{"compound": "OH-terminated amorphous InGaZnO4 (6.9 OH nm⁻²)", "system": "surface Zn atom (bonded to 4 O, and to O of the adsorbate; 2.4 Å below the adsorbate-free surface's top heavy atom) beside the adsorbed product of the step O-AlCl2* + H2O → O-AlCl(OH)* + HCl (earlier: AlCl3 monomer binds at O-H and loses Cl as HCl), coverage 0.86 per nm²", "method": "PBEsol ΔSCF on r²SCAN+rVV10 geometries", "remark": "its lab check passed, but had no case like this; one small patch, and a learned potential made the glass; the surface is metastable, as it has a lower form; the product may have lower forms", "Zn 2p3/2 relative binding energy (substrate line set to zero) [eV]": -0.12}
{"compound": "pristine (10-10)-oriented slab of wurtzite-phase ZnO", "system": "surface Zn atom (bonded to 3 O, and to N of the adsorbate; 0.1 Å above the adsorbate-free surface's top heavy atom; one of 2 alike) beside the adsorbed product of the step Hf(NEtMe)4 → Hf(NEtMe)3* + NEtMe*, coverage 0.75 per nm²", "method": "HSE06 ΔSCF on r²SCAN+rVV10 geometries", "remark": "its lab check passed, but had no case like this; the product may have lower forms", "Zn 2p3/2 relative binding energy (substrate line set to zero) [eV]": -0.06}